DFT results

## chalcopyrite MgSiP<sub>2</sub>
DFT-HSE06 results
ΔE<sub>f</sub>: -0.50 eV/atom

## Bi<sub>3</sub>TiNbO<sub>9</sub> (P2<sub>1</sub>, monoclinic)
r2SCAN+rVV10 results
ΔE<sub>f</sub>: -2.25 eV/atom

## Nb<sub>3</sub>O (R-3c, rhombohedral)
DFT-r2SCAN results
ΔE<sub>f</sub>: -0.97 eV/atom

## ε-Ag<sub>2</sub>V<sub>4</sub>O<sub>11</sub>
DFT-HSE06 results
ΔE<sub>f</sub>: -1.98 eV/atom

## K<sub>4</sub>LiNb<sub>5</sub>O<sub>15</sub> (Pm, monoclinic)
r2SCANh results
ΔE<sub>f</sub>: -2.77 eV/atom

## BaCd<sub>2</sub>O<sub>3</sub> (Immm, orthorhombic)
DFT-HSE06 results
ΔE<sub>f</sub>: -1.56 eV/atom

## Ca2NdNbO6 (Pc)
DFT-r2SCAN results
ΔE<sub>f</sub>: -3.35 eV/atom

## CdZn<sub>3</sub>Te<sub>4</sub> (I-42m, tetragonal)
DFT-r2SCAN results
ΔE<sub>f</sub>: -0.56 eV/atom